DFT results

compound	system	functional	remark	result
Si2Cl6* → SiCl2SiCl3* + Cl* over Si-terminated NiSi2(111) in the presence of 5.2 CH2CHCH2 per nm²	A = 1.15 nm²	harmonic transition-state theory on RPBE//rev-vdW-DF2	the layer has a lower arrangement that the search missed; the surface itself rearranges; the search may have missed a lower arrangement of the layer; the barrier may be too low, as DFT didn't follow the whole path; may be too fast, as any rise to the separated fragments isn't counted	log10(reaction probability per collision from the gas) at 300 °C, site blocking by the layer ignored -36.9
reaction N2H4* → 2 NH2* on Ru(0001) precovered with 1.9 chd per nm²	1.59 nm² cell, chd: 1,3-cyclohexadiene	harmonic transition-state theory on rev-vdW-DF2	this method missed its lab check on clean surfaces' barriers; any barrier to entering the layer is left out	log10(reaction probability per collision from the gas) at 300 °C, site blocking by the layer ignored 0.0
reaction Ru(dmbd)(CO)3* → Ru(CO)3* + dmbd* on Al-terminated RuAl(100) precovered with 1.9 CH3CH(CH2)CH3 per nm²	1.61 nm² cell, dmbd: 2,3-dimethylbutadiene	harmonic transition-state theory on optB88-vdW//rev-vdW-DF2	the same calculation in rev-vdW-DF2 missed its lab check on clean surfaces' barriers; any barrier to entering the layer is left out; DFT didn't follow the whole path; may be too fast, as any rise to the separated fragments isn't counted	log10(reaction probability per collision from the gas) at 300 °C, site blocking by the layer ignored 0.0
HCOOH* → HCO* + OH* on CO-precovered Mo(321) (9.0 CO/nm²)	A = 1.11 nm²	harmonic transition-state theory on optB88-vdW//rev-vdW-DF2	the same calculation in rev-vdW-DF2 missed its lab check on clean surfaces' barriers; the layer has a lower arrangement that the search missed; the barrier may be too high, as the path starts above the reactants' lowest state; the layer rearranges into a higher form than its reference, and a lower one may exist; the search may have missed a lower arrangement of the layer; any barrier to entering the layer is left out	log10(reaction probability per collision from the gas) at 300 °C, site blocking by the layer ignored 0.0
decomposition of HCOOH* to COOH* + H* over Ir(111) in the presence of coadsorbed cyclopentadienyl (Cp) at 1.9 nm⁻²	A = 1.61 nm²	harmonic transition-state theory on RPBE//rev-vdW-DF2	the layer has a lower arrangement that the search missed; any barrier to entering the layer is left out	log10(reaction probability per collision from the gas) at 300 °C, site blocking by the layer ignored -8.7
reaction Al(N(CH3)2)3* → Al(N(CH3)2)2* + N(CH3)2* on Al/Ni-terminated NiAl(110) precovered with 1.2 iPr-amd per nm²	1.64 nm² cell, iPr-amd: N,N'-diisopropylacetamidinate	harmonic transition-state theory on RPBE//rev-vdW-DF2	any barrier to entering the layer is left out; may be too fast, as any rise to the separated fragments isn't counted	log10(reaction probability per collision from the gas) at 300 °C, site blocking by the layer ignored -26.2
TaBr5* → TaBr4* + Br* over Si-terminated TaSi2(10-12) in the presence of 6.5 CH3 per nm²	A = 1.53 nm²	harmonic transition-state theory on RPBE//rev-vdW-DF2	the saddle has no imaginary mode on a rigid slab; the surface itself rearranges; the layer rearranges into a higher form than its reference, and a lower one may exist; getting through the layer probably has a higher barrier; may be too fast, as any rise to the separated fragments isn't counted	log10(reaction probability per collision from the gas) at 300 °C, site blocking by the layer ignored -33.1
reaction Rh(hfac)(CO)2* → Rh(CF3C(O)CC(CF3)O)(CO)2* + H* on Rh(211) precovered with 10.1 H per nm²	1.78 nm² cell, hfac: hexafluoroacetylacetonate	harmonic transition-state theory on RPBE//rev-vdW-DF2	the barrier may be far too high, as the path may not begin at the reactant's lowest pose; may be too fast, as any rise to the separated fragments isn't counted	log10(reaction probability per collision from the gas) at 300 °C, site blocking by the layer ignored -14.9
the reaction NiCl2* → NiCl* + Cl* on Ni-terminated δ-Ni2Si(100) (axes b < a < c) precovered with 9.6 O per nm²	1.05 nm² cell	harmonic transition-state theory on rev-vdW-DF2	this method missed its lab check on clean surfaces' barriers; the layer has a lower arrangement that the search missed; the barrier may be too high, as the path starts above the reactants' lowest state; the surface itself rearranges; the layer rearranges into a higher form than its reference, and a lower one may exist; may include a further rebuilding of the surface; the saddle is mainly another motion than the bond's breaking	log10(reaction probability per collision from the gas) at 300 °C, site blocking by the layer ignored 0.0
the reaction RuF5* → RuF4* + F* on Ru/Si-terminated CsCl-type RuSi(110) precovered with 7.2 CH3 per nm²	0.97 nm² cell	harmonic transition-state theory on r²SCAN+rVV10//rev-vdW-DF2	the same calculation in rev-vdW-DF2 missed its lab check on clean surfaces' barriers; the saddle has no imaginary mode on a rigid slab; the surface itself rearranges; the layer rearranges into a higher form than its reference, and a lower one may exist; the saddle is mainly another motion than the bond's breaking; may be too fast, as any rise to the separated fragments isn't counted	log10(reaction probability per collision from the gas) at 300 °C, site blocking by the layer ignored 0.0
reaction NiCp2* → Ni(cyclo[CCHCHCHCH])(Cp)* + H* on Ni/Si-terminated NiSi(111) precovered with 7.8 Ni per nm²	A = 1.54 nm²	harmonic transition-state theory on rev-vdW-DF2	this method missed its lab check on clean surfaces' barriers; the barrier may be far too high, as the path may not begin at the reactant's lowest pose; may be too fast, as any rise to the separated fragments isn't counted	log10 of the reactive sticking coefficient at 300 °C 0.0
fragmentation of adsorbed Ti(CH3)Cl3 into adsorbed Ti(CH3)Cl2 and one chlorine adatom on the Si-terminated (111) face of C54 TiSi2 precovered with iodine at an areal density of 5.9 atoms/nm²	A = 1.36 nm²	harmonic transition-state theory on optB88-vdW//rev-vdW-DF2	the same calculation in rev-vdW-DF2 missed its lab check on clean surfaces' barriers; the layer has a lower arrangement that the search missed; any barrier to entering the layer is left out; may be too fast, as any rise to the separated fragments isn't counted	log10(reaction probability per collision from the gas) at 300 °C, site blocking by the layer ignored -3.2
reaction Pt(CH3)3(Cp)* → Pt(CH3)2(Cp)* + CH3* on Si-terminated PtSi(011) (axes b < a < c) precovered with 3.8 CH3 per nm²	A = 1.58 nm²	harmonic transition-state theory on RPBE//rev-vdW-DF2	the saddle is mainly another motion than the bond's breaking; may be too fast, as any rise to the separated fragments isn't counted	log10(reaction probability per collision from the gas) at 300 °C, site blocking by the layer ignored -16.7
the reaction Al(CH3)3* → Al(CH3)2* + CH3* on Al/Co-terminated CoAl(110) precovered with 3.3 PF3 per nm²	0.91 nm² cell	harmonic transition-state theory on RPBE//rev-vdW-DF2	no saddle, as the path falls straight to the products; DFT didn't follow the whole path	log10(reaction probability per collision from the gas) at 300 °C, site blocking by the layer ignored -16.5
reaction Cu(hfac)2* → Cu(CF3C(O)CC(CF3)O)(hfac)* + H* on Al-terminated θ-CuAl2(001) precovered with 1.6 CH3CH(CH2)CH3 per nm²	1.83 nm² cell, hfac: hexafluoroacetylacetonate	harmonic transition-state theory on rev-vdW-DF2	this method missed its lab check on clean surfaces' barriers; the layer has a lower arrangement that the search missed; the surface itself rearranges; the layer rearranges into a lower form than its reference; may be too fast, as any rise to the separated fragments isn't counted	log10(reaction probability per collision from the gas) at 300 °C, site blocking by the layer ignored 0.0
the reaction CoCp(CO)2* → Co(CO)2* + (Cp)* on Co/Si-terminated CoSi(100) precovered with 6.4 Cl per nm²	1.56 nm² cell	harmonic transition-state theory on RPBE//rev-vdW-DF2	the surface itself rearranges; the layer rearranges into a higher form than its reference, and a lower one may exist; any barrier to entering the layer is left out; DFT didn't follow the whole path; may be too fast, as any rise to the separated fragments isn't counted	log10(reaction probability per collision from the gas) at 300 °C, site blocking by the layer ignored -29.5